Calculated properties

- Cu2BeSiTe4 (I-4): DD-r2SCANH with spin-orbit coupling DD-r2SCANH minimum direct gap minus fundamental gap 0.33 eV
- kesterite-type Cu2ZnSiTe4: r2SCAN meta-GGA heat of formation -0.2 eV atom⁻¹
- Mn6Ga2C (Fm-3m): r2SCAN, quasi-harmonic to first order r2SCAN-calculated average linear thermal expansivity at T = 300 K 12.58 ×10⁻⁶ K⁻¹, r2SCAN average linear TEC in the range 300–1000 K 13.4 ×10⁻⁶ K⁻¹, average Grüneisen parameter at 300 K (r2SCAN) 1.30, (∂P/∂T)_V at 300 K (r2SCAN) 3.70 MPa/K
- SrMg3GeN4 (Cm): r2SCAN meta-GGA magnetic moment per atom 0.0 μ_B/atom
- CuPt-ordered GaAlAs2: r2SCANh calculated direct gap E_g^dir 1.86 eV, calculated energy gap including spin-orbit interaction 1.75 eV, theoretical density 4.51 g cm⁻³, formation energy with respect to competing phases 4 meV atom⁻¹
- Sc3MgRh2 (P4/mmm, tetragonal): r2SCAN meta-GGA magnetic moment per atom 0.0 μ_B/atom
- (100)-oriented Cs2GeTe4 surface (Pnma, orthorhombic): r2SCAN meta-GGA surface energy γ 0.2 J m⁻²
- Ba2Ir3O8 (C2/m, monoclinic): HSE06 hybrid DFT highest Γ-point phonon frequency without LO–TO splitting (HSE06) 655 cm⁻¹, HSE06 I_IR of the most intense line 2130 km/mol per formula unit, volume-normalised total infrared band strength at the HSE06 level 42.93 km/mol per Å³, HSE06 intensity of the strongest IR band as a share of the total IR intensity 25 %, frequency ω of the mode with the highest IR intensity at the HSE06 level 523 cm⁻¹
- Zr4GeN2 (Cmcm, orthorhombic): r2SCAN meta-GGA calculated E_gap 0.0 eV
- cesium ruthenate(VI) (Pnma, orthorhombic): r2SCAN meta-GGA theoretical density 4.51 g cm⁻³, formation energy with respect to competing phases -60 meV atom⁻¹, atomisation energy per atom 4.22 eV atom⁻¹
- BiZrRuO6 (P312, trigonal), temperature: 300: HSE06 hybrid DFT four-phonon scattering rate normalized to the total rate for heat-carrying phonons at 300 K (BTE at the HSE06 level) 19.0 %, phonon mean free path at 50% cumulative lattice thermal conductivity at 300 K (BTE, HSE06) 1.5 nm
- L10 NiPt (P4/mmm): r2SCAN meta-GGA heat of formation -0.1 eV atom⁻¹; vs measured: Pt0.5Ni0.5 (alloy, Fm-3m): formation enthalpy -9.264 kJ/mol (298 K, solid solution, from solid Pt and Ni)
- BeCdGe2As4 (I-4, tetragonal): r2SCAN+rVV10 volume 22 Å³ per atom
- Hg5Te4Se (R3m, rhombohedral): r2SCAN+rVV10 magnetic moment per atom 0.0 μ_B/atom
- (111)-oriented cubic zirconium oxide sulfide surface: r2SCAN+rVV10 surface energy γ 1.1 J m⁻²
- MgHg2Se3 (Imm2, orthorhombic): Boltzmann equation in r2SCAN+rVV10 ⟨Γ/ω⟩ (phonon BTE, r2SCAN, 300 K) 9.92 %
- beta-InSe (P63/mmc): r2SCAN+rVV10 theoretical density 5.47 g cm⁻³, formation energy with respect to competing phases -42 meV atom⁻¹, atomisation energy per atom 3.32 eV atom⁻¹; vs measured: density 5.55 g/cm³ (hexagonal)
- Sc4Ru3Ga (R-3m, rhombohedral): r2SCAN meta-GGA volume 17 Å³ per atom
- SnGeTe2 (R3m, rhombohedral): r2SCAN+rVV10 magnetic moment per atom 0.0 μ_B/atom
- LaPd2O4 (I4_1/a, tetragonal), NM calculation: r2SCAN meta-GGA shear elastic modulus 42.3 GPa, E 116 GPa
- Mg2Ni3O8 (R-3m), (0001) surface, no spin: r2SCAN+U (remark: may be polar) surface energy γ 1.7 J m⁻²
- BiGaO3 (Pcca), gap: own: r2SCAN, with independent particles largest principal refractive index in the long-wavelength limit 2.26, single-oscillator energy E_0 6.6 eV
- CaBi2Se4 (R-3m): HSE06 hybrid DFT calculated direct gap E_g^dir 1.50 eV, calculated energy gap including spin-orbit interaction 0.80 eV
- Sb16Se3 (R-3m): r2SCAN+rVV10 shear elastic modulus 26 GPa, E 64 GPa